Calculated properties

According to DFT-r2SCAN, FeIr2 intermetallic (space group No. 139) has a volume per atom of 13.5 Å³ per atom. According to r2SCAN+rVV10 shifted to the HSE06 gap, VS2Cl2 (space group No. 12) has a RI (λ = 589 nm, ⊥ ab plane) of 2.42, a refractive index for 589 nm light polarised parallel to the b-axis of 2.57 and a real part of the refractive index for E ∥ a at 589 nm of 2.59. According to r2SCAN shifted to the HSE06 gap, CaTi(PO4)2 (space group C2/c) has a n(589 nm) at 53° from the a axis of 1.82, a refractive index for 589 nm light polarised parallel to the b-axis of 1.82 and a n(589 nm) at 25° from c of 1.90. At the r2SCAN+rVV10 level, Ag3Bi2GeTe6 (space group No. 12) shows a density of states at the Fermi energy of 0.27 per eV per atom. At the DFT-r2SCAN level, Ca4Pt2AgAu intermetallic (space group No. 166) shows a theoretical band gap Eg of 0.00 eV. According to DFT-r2SCAN, MgPtZn intermetallic (space group No. 189) has a spectral reflectance R(λ) at 450 nm of 57 %, a spectral reflectance R(λ) at 550 nm of 73 %, a spectral reflectance R(λ) at 633 nm of 76 % and a spectral reflectance R(λ) at 650 nm of 77 %. At the DFT-r2SCAN level, ZnGa2Al2 intermetallic (space group No. 72) shows an intraband plasma frequency of 6.57 eV, a √⟨v_F²⟩ of 9.35 ×10⁵ m/s, a ρλ of 11.7 ×10⁻¹⁶ Ω m², a minimum plasma frequency of 6.00 eV, a maximum plasma frequency of 7.29 eV and a ρλ product along the best axis of 9.71 ×10⁻¹⁶ Ω m². At the DFT-r2SCAN level, Mg6In5Ga (space group C2/m) shows a volume per atom of 22.6 Å³ per atom. According to DFT-r2SCAN, AgInGa6 intermetallic (space group No. 25) has a volume per atom of 19.1 Å³ per atom. According to DFT-r2SCAN, AgScSbS4 (space group No. 74) has a main component Vzz of the EFG tensor at Ag of 1.10 ×10²¹ V/m², an EFG asymmetry (Ag) of 0.86, a main component Vzz of the EFG tensor at Sc of 0.87 ×10²¹ V/m², an EFG asymmetry (Sc) of 0.85, a Sc quadrupolar coupling magnitude of 4.61 MHz and a maximum scandium nuclear quadrupole resonance (NQR) frequency of 0.912 MHz. At the DFT-r2SCAN level, Sc2ZrP2 (scandium zirconium phosphide) (space group No. 127) shows a reflection dip wavelength λ_dip of 440 nm and a dip reflectivity R_dip of 39 %. At the r2SCAN+U level, NaCoFeF6 (sodium cobalt iron fluoride) (space group No. 163) shows a ΔEf of -2.63 eV/atom.